Computed values

At the TASK level, an O vacancy with 2 N in place of 2 O beside it near the interface of amorphous Al2O3 on β-Ga2O3(-201) (β-Ga2O3, d = 1.1 Å from interface 1) (remark: one site in one model; involves a charge at which two N have bonded as N2 or its anion; the defect moves or rebonds away from this site; includes a wider rearrangement of the stack; a broken-symmetry spin state; the same calculation in HSE06 missed its lab check) shows an ε(+6/+2) − E_VBM(β-Ga2O3) of 0.91 eV and an ε(+4/+2) − E_VBM(β-Ga2O3) of 0.74 eV.
At the HSE06 hybrid DFT level, a near-interfacial V_O center in the SiO2 (amorphous)/β-Ga2O3(-201) stack (within a-SiO2, 3.0 Å beyond interface 1, first shell of 2 Si) (remark: one site in one model; not converged with the cell's size; this method missed its lab check) shows an ε(+2/0) − E_VBM(β-Ga2O3) of 2.92 eV, a transition level below conduction band of β-Ga2O3 (+2/0) of 1.27 eV, a thermodynamic charge-state transition energy (+2/0) measured from the valence band top of amorphous SiO2 of 3.69 eV and a trap level (+2/0) below E_C of a-SiO2 of 3.78 eV.